Computed values

crystal	space group	functional	volume per atom [A^3/atom]
monoclinic W3SeS4Te	Cm, monoclinic	rev-vdW-DF2	19.8